DFT results

With r2SCAN+D3(BJ)-ATM, we obtain for Mg3Zn3GaAl3O12 in Cm (remark: doubtful: it includes the strain energy of another functional's geometry) a ΔE_f of -2.5 eV atom⁻¹.